DFT results

Compound & Space group & Case & Theory & Result \\
\hline
Cu$_2$ZnSiSe$_3$S & Cm, no. 8 & - & DFT-r2SCAN & heat capacity per unit mass at constant volume and 298 K 0.374 J/g·K \\
RuCu$_{2}$AgF$_{8}$ & P$\bar{1}$ & - & DFT-r2SCAN & centroid of the Ag-projected phonon DOS 93 cm^-1; centroid of the Cu-projected phonon DOS 179 cm^-1; centroid of the Ru-projected phonon DOS 249 cm^-1; centroid of the F-projected phonon DOS 284 cm^-1 \\
AuS (gold monosulfide) & C2/m, no. 12 & holes & HSE06 + SOC & maximum S²σ/τ at 300 K for abs(S) ≥ 100 μV/K 9.6 ×10¹⁰ W/(m K² s); maximum S²σ/τ at 600 K for abs(S) ≥ 100 μV/K 29 ×10¹⁰ W/(m K² s) \\
zinc-blende GaP & F-43m & electrons & HSE06 + SOC & maximum S²σ/τ at 600 K for abs(S) ≥ 100 μV/K 57 ×10¹⁰ W/(m K² s) \\